Within DFT-r2SCAN, the (010) surface of LiZn<sub>3</sub>InS<sub>5</sub> (space group P1) is found to have a surface energy σ of 0.61 J m-2.
Within DFT-r2SCAN, the (107) surface of Fe4Co (space group I4/mmm) is found to have a surface energy σ of 2.72 J m-2.
The (10-11) surface of Hg<sub>7</sub>Si<sub>12</sub>O<sub>24</sub> (space group P6/mmm) was studied in DFT-r2SCAN (remark: perhaps lowered by a distortion), where its surface energy σ equals 1.20 J m-2.
The (10-17) surface of ZnWN2 (space group R3m) was studied in DFT-r2SCAN (remark: perhaps lowered by a distortion), where its surface energy σ equals 1.97 J m-2.
The (100) surface of NaCu<sub>4</sub>Cd<sub>2</sub>Ga<sub>5</sub> (space group P4/mbm) was studied in DFT-r2SCAN, where its surface energy σ equals 0.63 J m-2.
Within DFT-r2SCAN, the (11-2) surface of LiBa<sub>24</sub>Sb<sub>6</sub>I<sub>29</sub> (space group P1) (remark: may be polar) is found to have a surface energy σ of 0.18 J m-2.
The (100) surface of SrLa<sub>2</sub>Se<sub>4</sub> (space group I-42d) was studied in DFT-r2SCAN (remark: may be polar), where its surface energy σ equals 0.84 J m-2.
The (110) surface of ScZr<sub>2</sub>Ru<sub>4</sub>Bi (space group I4/mmm) was studied in r2SCAN+rVV10, where its surface energy σ equals 2.11 J m-2.
Within DFT-r2SCAN, the (101) surface of MnNb<sub>35</sub>N<sub>18</sub> (space group P1) is found to have a surface energy σ of 2.55 J m-2.
Within DFT-r2SCAN, the (001) surface of WCo2Rh (space group Cmcm) is found to have a surface energy σ of 2.63 J m-2.
The (221) surface of Zr2NbGe2 (space group P4/mbm) was studied in DFT-r2SCAN, where its surface energy σ equals 2.00 J m-2.
Within DFT-r2SCAN, the (112) surface of Co<sub>2</sub>Pt<sub>2</sub>N (space group I4/mmm) is found to have a surface energy σ of 1.65 J m-2.
Within DFT-r2SCAN, the (102) surface of Mg<sub>2</sub>ZnP<sub>2</sub> (space group I-42d) is found to have a surface energy σ of 0.77 J m-2.
Within DFT-PBEsol, the (101) surface of LaCuSb<sub>2</sub> (space group P4/nmm) is found to have a surface energy σ of 0.85 J m-2.
Within DFT-r2SCAN, the (122) surface of Pt<sub>9</sub>Al (space group P-1) is found to have a surface energy σ of 1.63 J m-2.
Within r2SCAN+rVV10, the (100) surface of TiN is found to have a surface energy σ of 1.82 J m-2.